First-principles data

monolayer MoS2, with one top S in 16 missing, etch step HBr(g) → Br (on 1 Mo) + H (on 2 Mo) (HBr splitting its H-Br bond, starting over Mo and S), 1.40 nm² surface cell by rev-vdW-DF2//r2SCAN+rVV10 (remark: not checked against measurements) → adsorption energy before reaction (negative if bound) -0.26 eV, reaction energy (from the separated reactants to the product) -0.23 eV
the reaction Mo(NH3)Br2* → Mo(NH2)Br2* + H* on Mo/N-terminated β-Mo2N(001) by RPBE//rev-vdW-DF2 (remark: this method puts whole depositions too far uphill) → reaction energy (each species adsorbed separately) 0.16 eV
entrance-channel complex of the protolysis Al(CH3)3(g) + (CH3)3CNH2(g) → Al((CH3)3CNH)(CH3)2(g) + CH4(g), spin multiplicity 1 by PBE0-D3(BJ)//ωB97X-D3(BJ) (remark: not checked against measurements) → enthalpy at 298 K relative to the separated reactants -110.3 kJ/mol
bare Ru(0001), tricarbonyl(trimethylenemethane)ruthenium adsorbed on a full inhibitor layer of 1,2,4-triazole (bound by triazole → C2H3N3*; 3.8 per nm²), 1.57 nm² cell, gas at 10 Pa by transition-state theory on rev-vdW-DF2//r2SCAN+rVV10 (remark: not checked against measurements; the adsorbed precursor has a lower state, perhaps behind a barrier; with estimated vibrations) → log10 of the equilibrium fractional coverage by the intact molecule, ignoring reactions (250 °C) -9.0
gaseous Mn(CO), name: carbonylmanganese by r2SCAN-D4//ωB97X-D3(BJ) → adiabatic ionization energy 6.41 eV
protonolysis reaction TiBr4 + HN(CH3)2 → Ti(N(CH3)2)Br3 + HBr in the gas phase by CCSD(T)//ωB97X-D3(BJ) (remark: the same calculation in ωB97M-V missed its lab check on transition metals' reaction enthalpies) → reaction enthalpy at 298 K 20.7 kJ/mol
NbAs (niobium arsenide) in I41md, free-standing (001) nanofilm (thickness 1.18 nm), asymmetric slab of 8 atomic layers, ordered F adlayer (8.3 atoms/nm²) on the Nb-terminated top surface, 300 K, transport along the higher-conductivity in-plane <100> direction by PBEsol + non-self-consistent spin-orbit coupling on rescaled r2SCAN geometries (remark: not checked against measurements) → ballistic conductance per width (Fermi level shifted by -0.2 eV) 8.86 G₀/nm, ballistic conductance per width (Fermi level shifted by -0.1 eV) 8.66 G₀/nm, ballistic conductance per width (Fermi level shifted by +0.1 eV) 5.55 G₀/nm, ballistic conductance per width (Fermi level shifted by +0.2 eV) 3.69 G₀/nm
gas-phase dissociative ionization e⁻ + GaMe2(acac) → GaMe2⁺ + acac + 2 e⁻, acac: acetylacetonato by r2SCAN-D4//ωB97X-D3(BJ) (remark: not checked against measurements) → thermochemical threshold energy at 0 K 10.61 eV
dissociative ionization of gaseous BHCl2 into BHCl + Cl⁺ + 2 e⁻ by electron impact by r2SCAN-D4//ωB97X-D3(BJ) (remark: not checked against measurements) → thermochemical threshold energy at 0 K 18.13 eV
P-for-Si substitution at the Ru(0001)/Si-terminated CoSi2(111) CSL interface, areal solute density 1/0.86 nm⁻², commensurate 7:13 surface cells, θ = 5.2°, ε(Ru) = 2%, 2% by r²SCAN (remark: not checked against measurements; an idealized interface, with no sites tried inside the Ru; the conductor would break within itself first) → free-surface segregation energy from a substitutional site in bulk CoSi2 (negative if bound) (solute on the Ru fracture surface) -0.91 eV
quartz (SiO2) in P3221, boron–vacancy complex (BSi–VO), lowest-energy structure taken separately for each charge by DD-r2SCAN (remark: not checked against measurements) → relaxation volume (charge 0) -8.7 Å³
amorphous In-Ga-Zn oxide (In:Ga:Zn = 2:2:1), O atom (bonded to 1 In and 2 Zn; 3.77 Å from the defect) at interstitial H (charge +1; as a hydroxyl; nearest metals Ga at 2.4 Å, Zn at 2.6 Å, In at 2.7 Å, Ga at 2.8 Å and In at 2.9 Å) by r²SCAN (remark: such values missed their lab check; a learned potential made the glass) → quadrupole coupling C_Q of ¹⁷O 4.79 MHz, field-gradient asymmetry η 0.34